DFT results

Within r²SCAN+rVV10, a free-standing (010) film of 6 cation layers cut from antipolar orthorhombic (Pbca) ZrO2 (indexed on a 10.1 × 5.3 × 5.1 Å cell, at +1.5% biaxial strain, bare) (remark: not checked against measurements) is found to have a cation sublattice layer spacing L1–L2 (L1 at the surface, both faces averaged) of 2.499 Å, a cation sublattice layer spacing L2–L3 (L1 at the surface, both faces averaged) of 2.617 Å and a cation sublattice layer spacing L3–L4 (L1 at the surface, both faces averaged) of 2.614 Å. Within r²SCAN+rVV10, a polar o-phase (Pca21) Hf₀.₅Zr₀.₅O₂ (101) film with 8 layers of metal ions and vacuum on both sides (1 × (F⁻ adsorbate on the positive side, substitutional F at an O site on the negative side) per 37 Å² cell, Hf and Zr occupying alternate planes, polar along c) (remark: not checked against measurements) is found to have a cation-plane spacing d(1–2), numbered inwards from the face at the positive end of the polarisation of 1.666 Å, a cation-plane spacing d(2–3), numbered inwards from the face at the positive end of the polarisation of 1.831 Å, a cation-plane spacing d(3–4), numbered inwards from the face at the positive end of the polarisation of 1.823 Å, a cation-plane spacing d(4–5), numbered inwards from the face at the positive end of the polarisation of 1.826 Å, a cation-plane spacing d(5–6), numbered inwards from the face at the positive end of the polarisation of 1.784 Å and a cation-plane spacing d(6–7), numbered inwards from the face at the positive end of the polarisation of 1.913 Å. Within r²SCAN+rVV10, a free-standing (112) film of 8 cation layers cut from tetragonal (P42/nmc) HfO2 (indexed on a 3.6 × 3.6 × 5.2 Å cell, with 3 × (O added as a peroxide) on each face per 36 Å² cell) (remark: not checked against measurements; it may have no barrier to the lower form; only metastable) is found to have a cation sublattice layer spacing L1–L2 (L1 at the surface, both faces averaged) of 1.749 Å, a cation sublattice layer spacing L2–L3 (L1 at the surface, both faces averaged) of 1.828 Å, a cation sublattice layer spacing L3–L4 (L1 at the surface, both faces averaged) of 1.847 Å and a cation sublattice layer spacing L4–L5 (L1 at the surface, both faces averaged) of 1.750 Å. a free-standing TiO₂(100) thin film (rutile, P42/mnm, 6 cation layers) (2 by 2 cell, each surface having taken up 3 HF for every 54 Å²) was studied in r²SCAN+rVV10 (remark: not checked against measurements), where its cation sublattice layer spacing L1–L2 (L1 at the surface, both faces averaged) equals 2.296 Å, its cation sublattice layer spacing L2–L3 (L1 at the surface, both faces averaged) equals 2.313 Å and its cation sublattice layer spacing L3–L4 (L1 at the surface, both faces averaged) equals 2.293 Å.